Calculated properties

Q: What does r2SCAN on r2SCAN+rVV10 geometries give for an isolated slab with 2 metal-atom layers built from bulk P21/c HfO2 in the (001) orientation (exchange of one O for 2 F on both faces, 2 per face per 26 Å² cell) (remark: not checked against measurements)?
A: The surface energy σ (mean of both faces, relative to the crystal and free HF and H2O at 0 K) is -1.11 J m⁻², the energy with respect to the bulk monoclinic (P21/c) phase and isolated HF and H2O molecules at 0 K is -915.5 meV per cation, the reaction energy relative to the bare film per O replaced by 2 F, consuming HF and releasing H2O (negative if favorable) is -2.570 eV and the absolute vacuum-level difference between the two surfaces is 0.00 eV.

Task: estimate the a mean-field microkinetic model on r2SCAN+rVV10//rev-vdW-DF2 (worse than guessing on published processes) result for thermal ALD of Ru on Ru(0001) from Ru(MeCp)2, then O2, then NH3 (doses: 10 Pa for 2 s then 100 Pa for 10 s then 100 Pa for 10 s, with 5 s purges) (remark: this model missed its lab check; the model has no sink for the precursor's carbon, so any that stays limits growth).
Answer: low-temperature edge of the ALD window for temperatures scanned from 50 to 400 °C 350 °C

Q: What does HSE06 ΔSCF on r2SCAN geometries give for an O atom (neighbours Zn at 2.03 Å (which has 4 O), In at 2.12 Å (6 O), In at 2.26 Å (6 O), In at 2.42 Å (5 O); 3.22 Å from the defect) at interstitial H (charge -1; as H on metal; nearest metals In at 1.8 Å, Zn at 1.9 Å, Zn at 2.1 Å, Zn at 2.3 Å and In at 3.2 Å) in InGaZnO4 (amorphous, quench rate = 3 K/ps) (remark: not checked against measurements; a learned potential made the glass; usually not the lowest form at this charge; includes a lasting rearrangement of the glass; without the cell's charged background, about 0.2 eV higher per unit of positive charge)?
A: The XPS chemical shift ΔEb of the O 1s level relative to its mean in the defect-free film is -0.23 eV.

Q: What does r2SCAN+rVV10 give for the reaction Sn (adatom) + Sb (top layer) → Sn (top layer) + Sb (adatom) (an adatom's exchange into the top layer) on clean 2×1 Si(001) with all top-layer sites occupied by antimony (periodic surface cell, 2.36 nm²)?
A: The zero-point correction to the activation barrier is -0.01 eV.